Computed values

BS2 (P21/c); r²SCAN+rVV10; net moment 0.00 μB/atom